[r2SCAN+rVV10//rev-vdW-DF2] MoCl4* + SiH3* → MoCl3* + SiH3Cl* on Mo(111) (remark: this method puts whole depositions too far uphill): energy of reaction with all species adsorbed separately = 0.08 eV
[rev-vdW-DF2] bond scission of adsorbed CH3NCH2 that gives CH3NCH* and H* on tungsten (110) (remark: not checked against measurements): energy of reaction with all species adsorbed separately = -0.70 eV
[rev-vdW-DF2//r2SCAN+rVV10] pristine Ru(0001), reaction [C2H3O2]* + RuCpEt(CO)2 → [C2H3O2]Ru(C5H5)Et(CO)* + CO (RuCpEt(CO)2 = dicarbonyl(cyclopentadienyl)(ethyl)ruthenium) at a full inhibitor layer of acetic acid (bound by AcOH → C2H3O2* + ½ H2; 7.6 per nm²), 1.57 nm² supercell (remark: not checked against measurements): reaction energy from the separated reactants to the adsorbed products = 2.15 eV, reaction energy to the fully separated products, referenced to the separated reactants = 2.26 eV
[HSE06-D3(BJ)//r2SCAN+rVV10] Si(100)-(2×1), with one H on each dimer atom, etch step (*Si)2(*SiH)SiI + HI(g) → (*Si)2SiI2 + *SiH2 (HI breaking the Si-Si dimer bond), 1.18 nm² cell (remark: not checked against measurements): reaction energy from separated reactants to product = -0.41 eV
[RPBE//rev-vdW-DF2] surface reaction CH3CHCH* → CH3CCH* + H* on the Si-terminated MnP-type RhSi(011) surface (axes b < a < c) (remark: not checked against measurements): energy of reaction with all species adsorbed separately = 0.44 eV
[rev-vdW-DF2 on r2SCAN+rVV10 geometries] Si32P4O74 model of phosphosilicate glass with one phosphorus atom per eight silicon atoms, reaction Si-O + NH3 → Si-NH2 + H-O of one molecule with one Si-O bond, at one 1.63 Å bond picked for a low transition state and for a low product, with the attacked Si bonded to 4 O, and the leaving O to 1 P and 1 Si at an angle of 155° to the bond (remark: the same calculation in r2SCAN+rVV10 missed its lab check on reaction energies; the glass is a bond-switching model): energy change on reaction, starting from the free gas and the gas-free glass (negative when favoured) = -0.30 eV
[rev-vdW-DF2] surface reaction TiF3* → TiF2* + F* on the Al-terminated γ-TiAl(110) surface (remark: this method puts whole depositions too far uphill): energy of reaction with all species adsorbed separately = 0.47 eV
[RPBE//rev-vdW-DF2] reaction Ti(CH3CH(CH3)O)4(NH2)* → Ti(CH3CH(CH3)O)4(NH)* + H* on N/Ti-terminated TiN(100) (remark: this method puts whole depositions too far uphill): energy of reaction with all species adsorbed separately = 0.88 eV
[ωB97M-V//r2SCAN+rVV10] stepped (000-1) surface of 4H-SiC (bilayer step height), all other surface sites capped by H, reaction CH3* + H* → CH4(g) (recombinative desorption) at an atom of a step's edge and a top atom bonded to it (Si-CH3 and C-H), 2.62 nm² surface cell (remark: not checked against measurements): ΔE to the non-interacting products (reaction energy) = 2.71 eV, reaction energy to the adsorbed products, before desorption = 2.49 eV, energy required to desorb the gaseous product = 0.22 eV
[rev-vdW-DF2//r2SCAN+rVV10] a-SiO2 (4.1 OH/nm²), reaction O-H* + HfCl4 → O-HfCl3* + HCl at a full inhibitor layer of butanoic acid (bound by nPrCOOH + OH* → C4H7O2* + H2O; 3.4 per nm²), less one molecule per cell,, 1.45 nm² supercell (remark: not checked against measurements; one patch of a glass that a learned potential made; the separated products may be too high; the slab has a lower form): reaction energy to the fully separated products, referenced to the separated reactants = -0.43 eV
[rev-vdW-DF2] CHCHC* → CHC* + CH* on the Si-terminated TiSi(210) surface (b < c < a) (remark: not checked against measurements): energy of reaction with all species adsorbed separately = 0.64 eV
[r2SCAN+rVV10] bare Cu(111), reaction Hf(NMe2)4 → C8H23HfN4* + H* (by C-H scission; Hf(NMe2)4 = tetrakis(dimethylamido)hafnium) at a full inhibitor layer of pyridine (bound by pyridine → C5H4N* + ½ H2; 4.7 per nm²), 1.48 nm² cell (remark: not checked against measurements; a product has no bond to the surface, and might desorb; the inhibitors move aside, over an unknown barrier): reaction energy from the separated reactants to the adsorbed products = 1.38 eV
[r2SCAN+rVV10//rev-vdW-DF2] the reaction SiIOCH(CH3)2* → SiOCH(CH3)2* + I* on Si-terminated C54-TiSi2(111) (remark: not checked against measurements): energy of reaction with all species adsorbed separately = 0.06 eV
[r2SCAN+rVV10] AlN(0001) with 0.75 ML NH2 + 0.25 ML NH3 on the surface Al atoms, reaction N-H* + SiMe3(NMe2) → N-SiMe3* + HNMe2 (SiMe3(NMe2) = (dimethylamino)trimethylsilane), 1.00 nm² supercell (remark: not checked against measurements; the polar slab has an unscreened field): reaction energy from the separated reactants to the adsorbed products = 0.20 eV, reaction energy to the fully separated products, referenced to the separated reactants = 0.66 eV, energy of desorption of the volatile product = 0.46 eV
[RPBE//rev-vdW-DF2] SiCl2CH3* → CH3* + SiCl2* on Ir(111) (remark: not checked against measurements): energy of reaction with all species adsorbed separately = -0.10 eV
[r2SCAN+rVV10//rev-vdW-DF2] dissociation of adsorbed WI3 into WI2* and I* on Si-terminated t-WSi2(112) (tetragonal) (remark: this method puts whole depositions too far uphill): energy of reaction with all species adsorbed separately = -0.27 eV